Simulation summary

SrPd5Ga2 [Immm], +1.2% biaxial strain in the (100) plane
functional: SevenNet-0 (machine-learned potential)
energy relative to the unstrained cell: 2.015 meV/atom
mean in-plane stress, positive in tension: 1.425 GPa

B1 thallium chloride, biaxial ε∥ = +2%, (110) plane
functional: AM05
energy relative to the unstrained cell: 2.386 meV/atom
mean in-plane stress, positive in tension: 0.549 GPa